Simulation summary

When BaPbI4 (barium lead iodide) [C2/m] is calculated with r²SCAN+rVV10, the magnetic moment is 0.00 Bohr magnetons per atom. When ZnCdSi2As4(100) surface [I-4] is calculated with r²SCAN, the surface energy is 0.77 J/m^2.